## In2Ga3P3S3 [Pm], neutral Ga monovacancy (next to 4 P), 33-atom simulation cell, with respect to the elemental phases
BEEF-vdW results
remark: doubtful: it includes the strain energy of another functional's geometry
defect formation energy: 4.14 eV

## Cu6InSi [Pmm2], neutral In vacancy, 32-atom cell, from the pure elements
hybrid DFT (HSE06) results
remark: doubtful: it includes the strain energy of another functional's geometry
defect formation energy: 1.22 eV

## Mg-Rh-Pd-Au compound Mg4RhPd2Au [R-3m], neutral Mg on the Rh site, 32-atom simulation cell, with respect to the elemental phases
r2SCAN+SOC results
remark: doubtful: it includes the strain energy of another functional's geometry
defect formation energy: 1.07 eV

## manganese chromium aluminum sulfide (Mn2Cr3AlS8) [R-3m], neutral S interstitial, 28-atom simulation cell, with respect to the elemental phases
SOGGA11 results
remark: doubtful: it includes the strain energy of another functional's geometry
defect formation energy: 1.89 eV